Computed values

Task: estimate the RPBE + dilute-defect thermodynamics result for an additional atom of molybdenum in trimolybdenum silicide (Mo3Si) [Pm-3n] (kick-out configuration on an Si site) (remark: not checked against measurements).
Answer: effective formation energy at low temperature (stoichiometric crystal) 7.28 eV

Task: estimate the r²SCAN + dilute-defect thermodynamics result for an added Y atom in Al2Y [Fd-3m] (having taken the site of one Al, which it pushed off) (remark: not checked against measurements).
Answer: effective formation energy at low temperature (stoichiometric crystal) 5.19 eV

Q: What does r²SCAN + dilute-defect thermodynamics give for an additional atom of tantalum in tantalum trialuminide (Al3Ta) [I4/mmm] (on the Al sublattice, displacing the host Al, D0_22 type) (remark: not checked against measurements; a host atom left its site as it relaxed; may not be converged with the cell's size)?
A: The effective formation energy at low temperature (stoichiometric crystal) is 5.48 eV.